First-principles data

- ScNbO4(010) slab (C2/c), d_slab = 15.7 Å: HSE06 (remark: doubtful: the cells may differ in a second way, such as a distortion that only some of them made, so their differences needn't come from the stated change) ionisation energy 7.77 eV
- Ga2Te5 (Cmc21), isolated sheet, 1-layer-thick film: HSE06+D3 ionisation energy 5.30 eV
- MnNiF6(11-20) slab (R-3), d_slab = 4.9 Å: HSE06 ionisation energy 9.86 eV
- IrSbS(010) slab (Pca21), d_slab = 6.0 Å: PBEsol ionisation energy 4.61 eV
- GaAlB2P4(010) slab (Cm), d_slab = 8.7 Å: PBEsol ionisation energy 5.42 eV
- W2Mo3S2Se8, sheet: HSE06 ionisation energy 5.69 eV
- BaInP(100) slab (Pnma), d_slab = 3.8 Å: HSE06 ionisation energy 3.23 eV
- Mg3Zn3S5Se(010) slab (Cm), d_slab = 17.7 Å: r2SCAN ionisation energy 6.32 eV
- Cd2SeTe(010) slab (Cm), d_slab = 6.7 Å: HSE06 ionisation energy 6.04 eV
- NaMoF6(001) slab (Fm-3m), d_slab = 4.2 Å: HSE03 (remark: doubtful: this k-mesh is coarse for a metal) ionisation energy 7.07 eV
- InGaS2(010) slab (P21/m), d_slab = 9.2 Å: vdW-DF3-opt1 ionisation energy 5.05 eV
- MgBe2P2 (P-3m1), (11-20) surface, 9.1 Å film: PBEsol ionisation energy 4.82 eV
- Ag2HgSnS3Te(010) slab (Cm), d_slab = 4.1 Å: HISS ionisation energy 6.69 eV
- In4GaAsSb4(100) slab (I-4m2), d_slab = 9.0 Å: BEEF-vdW ionisation energy 4.76 eV
- Na4InBr5(100) slab (I4/m), d_slab = 14.4 Å: r2SCAN+rVV10 ionisation energy 4.08 eV
- SrZnO2(010) slab (Pnma), d_slab = 5.0 Å: PBEsol ionisation energy 4.11 eV
- KLi2As(010) slab (Pmmn), d_slab = 9.9 Å: PBEsol+D3(BJ) ionisation energy 3.05 eV
- K2SCl4Br2(101) slab (I4/m), d_slab = 22.7 Å: PBEsol ionisation energy 6.21 eV
- In5AsSb4(010) slab (Imm2), d_slab = 11.4 Å: HISS ionisation energy 5.13 eV
- CdHg4Se4Te(100) slab (I-4m2), d_slab = 4.4 Å: SCAN+rVV10 ionisation energy 5.33 eV
- Na2ZrTeO6 (R-3), (11-20) surface, 5.5 Å film: OFR2 ionisation energy 5.78 eV
- MgLa2O4 (Cmce), (110) surface, 10.0 Å film: WC ionisation energy 4.57 eV
- Fe2HfF8(110) slab (I-42m), d_slab = 10.4 Å: PBEsol (remark: doubtful: the cell isn't fully relaxed) ionisation energy 5.23 eV
- LiNbO2 (R3m), (11-20) surface, 7.2 Å film: PBEsol ionisation energy 3.20 eV
- monoclinic NiWO4(110) slab, d_slab = 10.6 Å: LDA+U (remark: not the ground state) ionisation energy 7.78 eV
- KScSe2(11-20) slab (R-3m), d_slab = 9.9 Å: TASK ionisation energy 4.44 eV
- In2Ga2S3Se3(100) slab (C2), d_slab = 14.3 Å: r2SCAN ionisation energy 6.04 eV
- BiSb2GaSe6, neutral vacancy on the Sb sublattice (5-fold site) in a sheet, periodic cell with 20 atoms: HSEsol (remark: doubtful) ionisation energy 6.04 eV
- Ga2PSb(11-20) slab (P3m1), d_slab = 10.2 Å: HSE06 ionisation energy 5.09 eV
- GeI2 (R-3m), isolated sheet, 2-layer-thick film: rVV10 ionisation energy 6.03 eV
- InAl2As2Sb(100) slab (I-4m2), d_slab = 8.5 Å: r2SCAN ionisation energy 5.14 eV
- Hg5Se3Te2(010) slab (Imm2), d_slab = 11.1 Å: HSE06 ionisation energy 5.47 eV